Q: What does r2SCAN+rVV10 on rescaled r2SCAN geometries give for Br in an interstitial position in HfN (hafnium nitride) (space group Fm-3m) (lowest-energy site, kick-out configuration with Br on the N site, Br coordinated by 4 N and 6 Hf, host N displaced from lattice sites, Br referenced to Br2 gas) (remark: not checked against measurements; the small cell strains the interstitial, raising its energy)?
A: The solution energy without ZPE correction is 9.98 eV and the dissolution energy with r2SCAN zero-point correction is 10.02 eV.

Q: What does r2SCAN give for Li at the Ti position in TiSi (titanium monosilicide) (space group Pnma) (element-rich limits at μi = μi(pure element) or where a vacancy formation energy reaches zero, other compounds neglected) (remark: not checked against measurements)?
A: The Li impurity formation energy in the Ti-rich limit, referenced to bulk Li is 2.13 eV and the Li impurity formation energy in the Si-rich limit, referenced to bulk Li is 0.52 eV.